With DFT-r2SCAN, we obtain for Cl segregated to the (213̄1) twin boundary in hexagonal close-packed Ru (solute in place of Ru, solute density per area 1.07 nm⁻²) a min. Cl-Ru interatomic distance, d_min of 2.36 angstrom, a QTAIM (Bader) atomic charge of the Cl solute of -0.50 e and a Δδn (normal expansion, relative to clean GB) of 0.05 angstrom.